First-principles data

| Formula | Space group | Case | Functional | Remark | ²⁹Si Fermi contact term [MHz] | Anisotropic part b of the silicon-29 hyperfine interaction (where A∥ = a + 2b) [MHz] |
|---|---|---|---|---|---|---|
| 3C-SiC | F-43m, no. 216 | gold at the silicon position, 3C polytype, charge -1, spin 1, about C3v symmetry, nucleus: Si with 4 C at 1.82 to 1.90 Å, 3.06 Å from the atom with the most spin, mean of 3 alike | HSE06 | the ground state is unsure; the isotropic part lacks core polarization | -6.12 | -0.49 |